MACE-MPA-0 (machine-learned potential) gives the (100) facet of SrMgPtGa2 (space group Imm2) (8.7 Å thick layer) a γ_surf of 0.79 J m⁻².